Computed values

Crystal  Symmetry  Case  Theory  Remark  Volume per atom [Å³/atom]
Heusler MnCo2Ge  -  -  SevenNet-l3i5 (machine-learned potential)  -  12
Au1 Ir2 Zr1  #123  -  PET-OMAD-S (machine-learned potential)  -  16
Cs2 Hf1 Na2 Se4  #21  -  PBEsol  -  36
ordered Hf1.5Zr0.5C  #6  -1% strain applied along the [010] axis  r2SCAN  -  16
Ba3 Mg4 Sb6 Zn2  #157  -  r2SCAN  -  31
Al1 Nb2 Ru4 Ti1  #166  -  MS-PBEl  -  15
MoPd3Rh5  Imm2  -  SevenNet-l3i5 (machine-learned potential)  -  15
O2 Pb2 Se2 Zr1  #139  +2% strain applied along the [110] axis  r2SCAN+SOC  -  21
Cu4 Ge1 S6 Si1  #1  -  r2SCAN  -  18
Gd2Sn2O7 (gadolinium stannate)  #12  -  PBEsol  -  16
Ge2 Hf2 Ir1  #127  -  MACE-MPA-0 (machine-learned potential)  -  17
Ge6 Ta1 Zr2  #21  -  MACE-MPA-0 (machine-learned potential)  -  17
Al3 As1 Bi4 In2  #160  -  HISS  -  32
MoTi3NiSi7  Pmm2  -  PET-OMat-S (machine-learned potential)  -  15
Be1 Cu3 S4  #215  -  AM05  -  16
La2 O6 Sn1 Sr1  #146  ordered, space group R3, 40% unlike pairs  SevenNet-l3i5 (machine-learned potential)  doubtful: a label or description may not fit the structure that was computed  16
Al5InP2As4  P3m1  -  PBEsol  -  23
C3 Nb1 Ta1 W1  #156  -  PBEsol  -  11
Ba2 O7 Sn2 Sr1  #139  at 10 gigapascals  r2SCAN  -  14
Zr2PdCu  P4/mmm  -  PBEsol  -  17
MnCd2  P4/mmm  -  r2SCAN  not the ground state  23
BaOsF6  R-3  -  PBEsol  -  14
Cs2 Rb2 Se1 Te1  #74  -  MACE-MPA-0 (machine-learned potential)  -  51
chalcopyrite CdSiAs2  I-42d  at 1 GPa  PBEsol  -  23